{"compound": "Ba4Ta2O9", "space_group": "#176", "system": "+2.4% [1-100] uniaxial strain", "method": "B1WC", "calculated direct band gap [eV]": 5.511}
{"compound": "C2H8MgN2O4S2", "space_group": "#14", "system": "at 4 GPa", "method": "HSE06+D3", "calculated direct band gap [eV]": 5.345}
{"compound": "H2TeNF5", "space_group": "P21", "method": "DD-r2SCANH", "calculated direct band gap [eV]": 7.151}
{"compound": "Cd3Be3SSe5", "space_group": "Cm", "method": "B3LYP", "calculated direct band gap [eV]": 2.844}